formula  space group  case  theory  result  experiment
Hf2Ti3NbN6  P-3m1  -  r²SCAN  a-axis lattice constant 3.096 Å; unit-cell edge length c 15.09 Å; density ρ 8.980 g/cc; mean nearest-neighbour (NN) spacing 2.166 Å  -
ZrTiSnSe6  P3m1, trigonal  -  HSE06+D3  a-axis lattice constant 3.717 Å; unit-cell edge length c 18.80 Å; density ρ 5.402 g/cc; mean nearest-neighbour (NN) spacing 2.642 Å; min. Se–1NN distance 2.582 Å; longest Se–neighbour distance in the first coordination sphere 2.673 Å  -
BaCoIrCu  Cm, monoclinic  -  r²SCAN  a-axis lattice constant 7.335 Å; lattice parameter b 4.237 Å; unit-cell edge length c 6.125 Å; density ρ 8.606 g/cc; mean nearest-neighbour (NN) spacing 2.621 Å; average nearest-neighbor distance around Ir (CN = 6) 2.485 Å  -
delta′-niobium nitride  -  under 10 GPa  r²SCAN  a-axis lattice constant 2.942 Å; unit-cell edge length c 5.527 Å; density ρ 8.570 g/cc; mean nearest-neighbour (NN) spacing 2.190 Å; min. N–1NN distance 2.190 Å; longest N–neighbour distance in the first coordination sphere 2.190 Å  NbN (hexagonal) at ambient pressure: density 8.43 g/cm³; NbN (hexagonal, P63/mmc) at ambient pressure: a = 2.968, c = 5.548 Å
CaAuLi  Imm2, orthorhombic  -  r²SCAN  a-axis lattice constant 4.504 Å; lattice parameter b 7.509 Å; unit-cell edge length c 7.769 Å; density ρ 6.168 g/cc; mean nearest-neighbour (NN) spacing 2.803 Å; min. Li–1NN distance 2.622 Å  -
NbCo3Si4  R3, rhombohedral  -  r²SCAN  a-axis lattice constant 6.407 Å; unit-cell edge length c 8.231 Å; density ρ 6.504 g/cc; mean nearest-neighbour (NN) spacing 2.317 Å  -
MgB2SeS3  Cm, monoclinic  -  HSE06  a-axis lattice constant 9.752 Å; lattice parameter b 5.264 Å; unit-cell edge length c 6.859 Å; density ρ 2.870 g/cc; mean nearest-neighbour (NN) spacing 2.032 Å; β (conventional cell) 133.4 degrees  -
H2HgNCl  Pmma  +1% uniaxial strain along [010]  HSE06+D3  a-axis lattice constant 6.785 Å; lattice parameter b 4.429 Å; unit-cell edge length c 5.045 Å; density ρ 5.522 g/cc; mean nearest-neighbour (NN) spacing 1.489 Å; min. Hg–1NN distance 2.085 Å  unstrained H2HgNCl (phase not stated): density 5.38 g/cm³ (298 K)
Au2BrI  P-421m  -  r²SCAN+D3(BJ)  a-axis lattice constant 4.244 Å; unit-cell edge length c 13.26 Å; density ρ 8.356 g/cc; mean nearest-neighbour (NN) spacing 2.519 Å; min. I–1NN distance 2.612 Å; longest I–neighbour distance in the first coordination sphere 2.612 Å  -
PdFeOTe  P4/nmm, tetragonal  uniaxially strained by -0.5% along [110]  PBEsol  a-axis lattice constant 3.862 Å; unit-cell edge length c 8.298 Å; density ρ 8.209 g/cc; mean nearest-neighbour (NN) spacing 2.326 Å; min. Fe–1NN distance 1.932 Å; longest Fe–neighbour distance in the first coordination sphere 1.932 Å  -
InPbTe  C2/m, monoclinic  -  r²SCAN+rVV10  a-axis lattice constant 7.846 Å; lattice parameter b 4.502 Å; unit-cell edge length c 13.03 Å; density ρ 6.626 g/cc; mean nearest-neighbour (NN) spacing 2.878 Å; average nearest-neighbor distance around Pb (CN = 4) 2.886 Å  -
Zr2Si2TeSe  P4mm, tetragonal  -  PBEsol  a-axis lattice constant 3.617 Å; unit-cell edge length c 8.978 Å; density ρ 6.294 g/cc; mean nearest-neighbour (NN) spacing 2.712 Å  -